Computed values

Zn2SSe [P3m1, #156], neutral F at an interstitial site (F_i), in-plane strain: +3% biaxial, plane: (0001), cell size: 36 atoms, μi = μi(pure element) by SevenNet-l3i5 (machine-learned potential) => formation energy -1.65 eV
wurtzite aluminum nitride(10-10), 13.5 Å slab by PBEsol => electron affinity (EA) 2.97 eV; vs experiment: AlN (wurtzite, P63mc): electron affinity = 1.9 eV (298 K)
Ag2Cu3Cl4Br [R3m], (11-20) surface, 7.9 Å film by LDA (remark: doubtful: it includes the strain energy of another functional's geometry) => surface energy per unit area 0.13 J/m^2
In2PSb(11-20) [R3m, #160], 6.6 Å slab by PBEsol => calculated energy band gap 0.26 eV
NiCoCaAs2 [I-4m2, #119] by PET-OMat-S (machine-learned potential) => formation energy -0.61 eV per atom
SnIn2Ag3 [P4/mmm, #123], Pb-for-In substitution (PbIn), on 1 of 8 sublattice sites by r2SCAN => a 3.121 Å, c 13.06 Å, ⟨dNN⟩ (dopant site, 12-fold coordination) 3.146 Å, volume change per atom 1.576 %
MoTiC(11-20) [P3m1, #156], 7.5 Å slab by PET-OMAD-S (machine-learned potential) => surface energy per unit area 3.32 J/m^2
Nb2VTiN4 [P-3m1], neutral V vacancy, 32-atom cell by PBEsol => average outward relaxation of the first-neighbor shell around the defect 0.072 Å, maximum displacement of a host atom from its unrelaxed position 0.116 Å
PtSeTe, two-dimensional crystal by PBE => hole eff. mass (directional harmonic avg.) 0.884 m₀
titanium disulfide (TiS2) [P-3m1, #164], two-dimensional crystal, 5 layers thick by PBE+D2 => N(E) within ~0.2 eV of EF 0.167 states/eV per atom
Cu4BiAs2PS4 [Pm] by PBE (remark: doubtful: it includes the strain energy of another functional's geometry) => formation energy -0.14 eV per atom
SnSi7C8 [Pm, #6], neutral vacant C site (VC) (site 6 of 8), 32-atom cell, chemical potentials of the pure elements by PBEsol => formation energy 3.94 eV
tantalum pentoxide (Ta2O5) [C2/m, #12] by PBEsol => a 8.560 Å, b-axis lattice constant 6.725 Å, c 5.796 Å, angle between the a and c axes of the conventional cell 131.2 deg
ZrHf2C3 [P-3m1, #164], neutral C interstitial (C_i), 24-atom cell, chemical potentials of the pure elements by PBE (remark: doubtful: it includes the strain energy of another functional's geometry) => formation energy 4.04 eV
NbAsP [C2/m, #12] by PBE => shortest interatomic contact 2.427 Å
PbSnTe2 [P4/mmm, #123] by PBE => maximum zone-centre vibrational frequency of the computational cell 78.75 1/cm